Simulation summary

compound  symmetry  system  functional  result
tetragonal ZrTl$_2$Br$_5$I  #107  -  HSE  volumetric mass density 4.981 g/cm^3; nearest-neighbor distance averaged over all atoms 2.825 Å; unit-cell parameter a 7.570 Å; unit-cell parameter c 11.94 Å; average of the 12 shortest interatomic distances from the Tl site 3.951 Å
orthorhombic GaLiSeS  #24  (001) biaxial strain, ε$_∥$ = +1.5%, ε$_⊥$ = 0  HSE  calculated bandgap 3.55 eV